Within DFT-r2SCAN, a Ga atom (bonded to 5 O; 2.43 Å from the defect) at an O vacancy holding one H (charge +1; as H on metal; the missing O was bonded to 3 Ga; nearest metals Ga at 1.8 Å, Ga at 2.1 Å, Ga at 2.4 Å, Ga at 3.2 Å and Ga at 3.5 Å) in amorphous Ga2O3 (a-Ga2O3) (remark: not checked against measurements; a learned potential made the glass; without the cell's charged background, about 0.2 eV higher per unit of positive charge; with the core hole its sign may differ) is found to have an initial-state Ga 1s binding-energy shift (relative to its element's mean in the defect-free film) of 0.62 eV and an initial-state Ga 1s binding-energy shift (relative to the same atom without the defect) of 0.20 eV.
A Ga atom (bonded to 4 O; to 5 O without the defect; 3.14 Å from the defect) at interstitial H (charge +1; as a hydroxyl; nearest metals Ga at 2.4 Å, Ga at 2.5 Å, Ga at 2.7 Å, Ga at 3.1 Å and Ga at 3.4 Å) in amorphous gallium zinc oxide with an atomic Ga:Zn ratio of 5:1 was studied in DFT-r2SCAN (remark: not checked against measurements; a learned potential made the glass; includes a lasting rearrangement of the glass; without the cell's charged background, about 0.2 eV higher per unit of positive charge; with the core hole its sign may differ), where its initial-state Ga 1s binding-energy shift (relative to its element's mean in the defect-free film) equals 0.35 eV and its initial-state Ga 1s binding-energy shift (relative to the same atom without the defect) equals 0.06 eV.
Within DFT-r2SCAN, a Ga atom (bonded to 5 O; 3.45 Å from the defect) at an O vacancy holding two H (charge +2; as one H on metal and a hydroxyl; the missing O was bonded to 3 In and 1 Ga; nearest metals In at 2.1 Å, In at 2.2 Å, Ga at 2.4 Å, In at 2.4 Å and Ga at 3.7 Å) in non-crystalline In–Ga–Zn oxide with [In]:[Ga]:[Zn] = 3:2:1 (remark: not checked against measurements; a learned potential made the glass; without the cell's charged background, about 0.2 eV higher per unit of positive charge; with the core hole its sign may differ) is found to have an initial-state Ga 1s binding-energy shift (relative to its element's mean in the defect-free film) of 0.19 eV and an initial-state Ga 1s binding-energy shift (relative to the same atom without the defect) of 0.14 eV.
A Ga atom (bonded to 4 O; 2.89 Å from the defect) at an O vacancy holding one H (charge -1; as H on metal; the missing O was bonded to 2 In and 1 Ga; nearest metals In at 1.6 Å, Ga at 1.8 Å, In at 2.5 Å, Ga at 3.1 Å and Ga at 3.3 Å) in amorphous indium gallium oxide with an atomic In:Ga ratio of 1:2 was studied in DFT-r2SCAN (remark: not checked against measurements; a learned potential made the glass; metals trap two of the electrons, and in HSE06 such forms are almost never as stable as charge +1; without the cell's charged background, about 0.2 eV higher per unit of positive charge; with the core hole its sign may differ), where its initial-state Ga 1s binding-energy shift (relative to its element's mean in the defect-free film) equals 0.03 eV and its initial-state Ga 1s binding-energy shift (relative to the same atom without the defect) equals -0.21 eV.
A Ga atom (bonded to 4 O and 1 H; to 5 O without the defect; 1.89 Å from the defect) at an O vacancy with one H 3.2 Å away (charge -1; as H on metal; the missing O was bonded to 3 Ga; the metals nearest to the vacant site are Ga at 1.6 Å, In at 1.8 Å, Ga at 2.1 Å, Ga at 3.1 Å and Ga at 3.4 Å) in amorphous In-Ga oxide (In:Ga = 1:5) was studied in DFT-r2SCAN (remark: not checked against measurements; a learned potential made the glass; metals trap two of the electrons, and in HSE06 such forms are almost never as stable as charge +1; without the cell's charged background, about 0.2 eV higher per unit of positive charge; with the core hole its sign may differ), where its initial-state Ga 1s binding-energy shift (relative to its element's mean in the defect-free film) equals 0.47 eV and its initial-state Ga 1s binding-energy shift (relative to the same atom without the defect) equals 0.37 eV.
Within DFT-r2SCAN, a Ga atom (bonded to 4 O; 3.56 Å from the defect) at interstitial H (charge +1; as a hydroxyl; nearest metals Ga at 2.6 Å, In at 2.7 Å, In at 2.7 Å, Zn at 3.2 Å and Ga at 3.2 Å) in non-crystalline In–Ga–Zn oxide with [In]:[Ga]:[Zn] = 2:3:1 (remark: not checked against measurements; a learned potential made the glass; includes a lasting rearrangement of the glass; without the cell's charged background, about 0.2 eV higher per unit of positive charge; with the core hole its sign may differ) is found to have an initial-state Ga 1s binding-energy shift (relative to its element's mean in the defect-free film) of 0.10 eV and an initial-state Ga 1s binding-energy shift (relative to the same atom without the defect) of 0.06 eV.
Within DFT-r2SCAN, a Ga atom (bonded to 4 O; 1.63 Å from the defect) at an O vacancy (charge +2; the missing O was bonded to 2 Ga and 1 Zn; nearest metals Ga at 1.6 Å, Ga at 2.0 Å, Zn at 2.0 Å, Zn at 3.0 Å and Zn at 3.4 Å) in amorphous gallium zinc oxide with an atomic Ga:Zn ratio of 1:1 (remark: not checked against measurements; a learned potential made the glass; includes a lasting rearrangement of the glass; without the cell's charged background, about 0.2 eV higher per unit of positive charge; with the core hole its sign may differ) is found to have an initial-state Ga 1s binding-energy shift (relative to its element's mean in the defect-free film) of -0.14 eV and an initial-state Ga 1s binding-energy shift (relative to the same atom without the defect) of -0.33 eV.
Within DFT-r2SCAN, a Ga atom (bonded to 4 O; 3.16 Å from the defect) at interstitial H (charge +1; as a hydroxyl; nearest metals Ga at 2.4 Å, Zn at 2.5 Å, Ga at 3.2 Å, Ga at 3.3 Å and In at 3.4 Å) in InGaZnO4 (amorphous, quench rate = 270 K/ps) (remark: not checked against measurements; a learned potential made the glass; without the cell's charged background, about 0.2 eV higher per unit of positive charge; with the core hole its sign may differ) is found to have an initial-state Ga 1s binding-energy shift (relative to its element's mean in the defect-free film) of 0.12 eV and an initial-state Ga 1s binding-energy shift (relative to the same atom without the defect) of -0.05 eV.
Within DFT-r2SCAN, a Ga atom (bonded to 5 O; 3.80 Å from the defect) at interstitial H (charge -1; as H on metal; nearest metals Ga at 1.5 Å, Ga at 1.7 Å, Ga at 2.9 Å, In at 3.0 Å and In at 3.3 Å) in amorphous In-Ga oxide (In:Ga = 1:1) (remark: not checked against measurements; a learned potential made the glass; usually not the lowest form at this charge; without the cell's charged background, about 0.2 eV higher per unit of positive charge; with the core hole its sign may differ) is found to have an initial-state Ga 1s binding-energy shift (relative to its element's mean in the defect-free film) of -0.15 eV and an initial-state Ga 1s binding-energy shift (relative to the same atom without the defect) of -0.11 eV.
Within DFT-r2SCAN, a Ga atom (neighbours O at 1.78, 1.80 and 1.80 Å; nearest metal Zn at 2.99 Å; 2.55 Å from the defect) at an O vacancy (charge +2; the missing O was bonded to 3 Ga and 1 Zn; nearest metals Ga at 2.4 Å, Ga at 2.4 Å, Ga at 2.5 Å, Zn at 2.7 Å and Zn at 3.0 Å) in amorphous Ga-Zn oxide (Ga:Zn = 2:1) (remark: not checked against measurements; a learned potential made the glass; includes a lasting rearrangement of the glass; without the cell's charged background, about 0.2 eV higher per unit of positive charge; with the core hole its sign may differ) is found to have an initial-state Ga 1s binding-energy shift (relative to its element's mean in the defect-free film) of 1.21 eV and an initial-state Ga 1s binding-energy shift (relative to the same atom without the defect) of 1.16 eV.
Within DFT-r2SCAN, a Ga atom (bonded to 5 O; 3.78 Å from the defect) at an O vacancy (charge +2; the missing O was bonded to 2 In and 1 Ga; nearest metals Ga at 2.6 Å, In at 2.6 Å, In at 2.8 Å, In at 3.2 Å and In at 3.4 Å) in amorphous In-Ga oxide (In:Ga = 2:1) (remark: not checked against measurements; a learned potential made the glass; includes a lasting rearrangement of the glass; without the cell's charged background, about 0.2 eV higher per unit of positive charge; with the core hole its sign may differ) is found to have an initial-state Ga 1s binding-energy shift (relative to its element's mean in the defect-free film) of -0.07 eV and an initial-state Ga 1s binding-energy shift (relative to the same atom without the defect) of 0.08 eV.
Within DFT-r2SCAN, a Ga atom (bonded to 5 O; 3.86 Å from the defect) at interstitial H (charge -1; as H on metal; nearest metals Zn at 1.6 Å, In at 2.4 Å, Ga at 2.9 Å, In at 3.0 Å and In at 3.0 Å) in non-crystalline In–Ga–Zn oxide with [In]:[Ga]:[Zn] = 4:1:1 (remark: not checked against measurements; a learned potential made the glass; usually not the lowest form at this charge; without the cell's charged background, about 0.2 eV higher per unit of positive charge; with the core hole its sign may differ) is found to have an initial-state Ga 1s binding-energy shift (relative to its element's mean in the defect-free film) of 0.15 eV and an initial-state Ga 1s binding-energy shift (relative to the same atom without the defect) of -0.05 eV.
Within DFT-r2SCAN, a Ga atom (bonded to 4 O; 3.94 Å from the defect) at an O vacancy holding one H (charge -1; as H on metal; the missing O was bonded to 1 In, 1 Ga and 1 Zn; nearest metals Ga at 1.8 Å, Zn at 2.1 Å, In at 2.6 Å, Zn at 3.0 Å and Ga at 3.2 Å) in non-crystalline In–Ga–Zn oxide with [In]:[Ga]:[Zn] = 1:2:1 (remark: not checked against measurements; a learned potential made the glass; it may ionize in a larger cell; metals trap two of the electrons, and in HSE06 such forms are almost never as stable as charge +1; without the cell's charged background, about 0.2 eV higher per unit of positive charge; with the core hole its sign may differ) is found to have an initial-state Ga 1s binding-energy shift (relative to its element's mean in the defect-free film) of -0.08 eV and an initial-state Ga 1s binding-energy shift (relative to the same atom without the defect) of -0.06 eV.